Calculated properties

At the r2SCAN+rVV10 level, the 193Ir Mössbauer effect in CrIrTe<sub>4</sub> (C2/m) shows an isomer shift at Ir nuclei with respect to a metallic Ir absorber of -0.60 mm/s.